gaseous CoOBr2, name: dibromooxocobalt / CCSD(T)//ωB97X-D3(BJ) (remark: not checked against measurements; a large triples correction) / AIE (cation rearranges): 9.81 eV
amorphous SiO2 with 4.1 OH per nm², band of the Si-O stretch of OH bonded to Si (mixed with the motion of the slab's own bonds; the higher in wavenumber of 2 such; one mode per cell) at the reacting site before the step O-H* + SiPh(OMe)3 → O-SiPh(OMe)2* + MeOH, 1.5 nm² cell / DFT (PBEsol) (remark: such values missed their lab check in r2SCAN+rVV10; one small patch, and a learned potential made the glass) / harmonic frequency: 944 1/cm
third intermediate in the aqueous cleavage of the Ge-Sn bond of Ge(OH)3-SnH3 (a cluster model of GeSn) by F⁻, 3 further explicit waters, etchant at 1 mol/L, associative path; at this point: with the bond broken and a new group on the center / B3LYP-D4/C-PCM / Ge–Sn_LG distance (LG: leaving group): 5.077 angstrom / length of the new Ge-F bond: 1.846 angstrom / angle θ between the newly formed bond and the bond to the leaving group (LG): 125 deg
a layer of atomic H on the Cu(111) surface, 15.8 H atoms/nm² / RPBE on rescaled rev-vdW-DF2 geometries (remark: the same calculation in rev-vdW-DF2 missed its lab check on pure metals) / mean adsorption energy per H atom (H taken from gaseous ½ H2, negative if exothermic): -0.01 eV
free-standing monolayer WS2 (2H) under 4% biaxial tension / r2SCAN+rVV10 (remark: such values missed their lab check) / E_VBM vs. vacuum: -5.69 eV
gas-phase ion-pair formation e⁻ + Sn(OEt) → Sn⁻ + OEt⁺ (rearranged) + e⁻ / ωB97M-V//ωB97X-D3(BJ) (remark: not checked against measurements) / 0 K thermochemical threshold energy: 8.24 eV
C2F5⁻(g) → C2F4⁻(g) + F(g), parent molecule: pentafluoroethyl radical / ωB97M-V//ωB97X-D3(BJ) (remark: not checked against measurements) / dissociation energy D_0: 5.08 eV
elementary step CH3C(CH2)CH3* + * → CH3C(CH)CH3* + H* on W(110) / r2SCAN+rVV10//rev-vdW-DF2 (remark: the same calculation in rev-vdW-DF2 missed its lab check) / E_TS − E_IS, with the adsorbed reactant as initial state: 0.46 eV / E_a,app (from the gas-phase reactant): -1.56 eV